{"formula": "CoAg", "sg": "R-3m", "case": "neutral antisite cobalt on the silver sublattice, periodic cell with 32 atoms", "xc": "DFT (PBEsol)", "mean outward shift of the defect site's first shell of neighbours [Å]": -0.081, "largest shift of a host atom [Å]": 0.140}
{"formula": "Hf3ZrTi2N6", "sg": "C2/m", "case": "(100) surface, 9.4 Å film", "xc": "r2SCAN meta-GGA", "work function [eV]": 2.91}
{"formula": "ordered GaAs0.2Sb0.8", "sg": "I-4", "case": "(100) facet, thickness t = 14.3 Å", "xc": "MACE-MPA-0 (machine-learned potential)", "surface energy [J/m²]": 0.61}
{"formula": "FeCoSi4", "sg": "R-3m", "case": "neutral Co vacancy, 24-atom cell", "xc": "DFT (PBE)", "density of states within about 0.4 eV of the Fermi level [states/eV per atom]": 0.548}
{"formula": "rock-salt MgO", "experiment": "band gap = 7.83 eV", "xc": "r2SCAN meta-GGA", "computed smallest direct gap [eV]": 5.623}
{"formula": "ordered Mo0.5W0.5O3", "sg": "Amm2", "xc": "DFT (PBEsol)", "bulk modulus [GPa]": 138}
{"formula": "ordered MoS1.5Se0.5", "sg": "C2/m", "case": "two-dimensional (2D) nanosheet, 3-layer slab", "xc": "PET-OMat-S+D3(BJ) (machine-learned potential)", "cleavage energy [J/m²]": 0.53}
{"formula": "InGaNAs", "sg": "R3m", "case": "(11-20) surface, 7.4 Å film", "xc": "DFT-LDA", "electron affinity [eV]": 4.64}
{"formula": "SnPb3SeS3", "sg": "Pm-3m", "xc": "PET-MAD-S 1.6 (machine-learned potential)", "formation energy [eV per atom]": -0.61}
{"formula": "AlP", "case": "two-dimensional (2D) nanosheet", "xc": "DFT (PBE)", "electron affinity [eV]": 2.99}
{"formula": "AlRe3", "sg": "Fm-3m", "xc": "DFT (PBEsol)", "density of states within about 0.4 eV of the Fermi level [states/eV per atom]": 0.696}
{"formula": "MgCuAl2", "case": "film with its surfaces parallel to the (001) planes, ~11 Å thick, outermost Al replaced by In", "xc": "r2SCAN+D4", "remark": "doubtful", "density of states within about 0.2 eV of the Fermi level [states/eV per atom]": 0.416}
{"formula": "Si4Ge3C", "sg": "P-43m", "case": "neutral germanium monovacancy, 32 atoms per supercell, pure elements as reference", "xc": "DFT-LDA", "remark": "doubtful: it includes the strain energy of another functional's geometry", "formation energy [eV]": 2.34}
{"formula": "Sb2S3", "sg": "C2/m", "case": "germanium on the antimony site (3-fold site), 1 of 12 replaced", "xc": "r2SCAN+D3(BJ)", "lattice constant a [Å]": 14.65, "lattice constant b [Å]": 3.772, "lattice constant c [Å]": 8.960, "mean distance from the doped site to its 3 nearest neighbours [Å]": 2.371, "change in volume per atom [%]": -2.651}
{"formula": "BaSrF4", "sg": "R-3m", "case": "(11-20) surface, 8.6 Å film", "xc": "DFT (PBEsol)", "remark": "doubtful: it includes the strain energy of another functional's geometry", "surface energy [J/m²]": 0.45}
{"formula": "MgCd4ZnSe6", "sg": "Pm", "xc": "DFT-LDA", "lattice constant a [Å]": 7.256, "lattice constant b [Å]": 4.186, "lattice constant c [Å]": 10.28}
{"formula": "Au2O3", "sg": "Fdd2", "case": "(010) facet, thickness t = 9.6 Å", "xc": "r2SCAN meta-GGA", "surface energy [J/m²]": 1.42}
{"formula": "CdMnCl4", "sg": "C2/m", "xc": "HSE06 hybrid DFT", "magnetic moment [μB per atom]": 0.83}
{"formula": "Mn2AlAs", "sg": "P2_1", "xc": "DFT (PBE)", "computed band gap [eV]": 0.00}
{"formula": "TiTa2Si6", "sg": "C222", "case": "(001) facet, thickness t = 13.2 Å", "xc": "DFT (PBE)", "surface energy [J/m²]": 2.38}
{"formula": "monoclinic Nb6C5", "sg": "C2/m", "case": "(110) facet, thickness t = 4.5 Å", "xc": "DFT (PBEsol)", "density of states within about 0.2 eV of the Fermi level [states/eV per atom]": 0.722}
{"formula": "RuRhCoAl3", "sg": "Amm2", "xc": "DFT (PBE)", "density of states within about 0.4 eV of the Fermi level [states/eV per atom]": 0.336}
{"formula": "ordered HgS0.5Te0.5", "sg": "R3m", "case": "(11-20) facet, thickness t = 4.3 Å", "xc": "PBE+D3", "remark": "doubtful: it includes the strain energy of another functional's geometry", "surface energy [J/m²]": 0.21}
{"formula": "4H-ZnS", "case": "(10-10) facet, thickness t = 13.3 Å", "experiment": "bulk ZnS (4H, P63mc): band gap = 3.85 eV", "xc": "HSEsol", "computed band gap [eV]": 2.87}